{"compound": "AlAg4Mg3", "space_group": "R-3m", "method": "DFT-LDA", "density of states within about 0.4 eV of the Fermi energy [states/eV per atom]": 0.268}
{"compound": "Fe8Mn3Si5", "space_group": "Pm-3m", "system": "neutral Si vacancy defect (site 3 of 3), 32-atom cell", "method": "r2SCAN+rVV10", "remark": "doubtful", "density of states within about 0.4 eV of the Fermi energy [states/eV per atom]": 0.517, "degree of spin polarisation around EF [%]": 81.11, "net spin magnetisation per cell [μB]": 14.02, "largest single-site spin moment (m_max) [μB]": 2.982}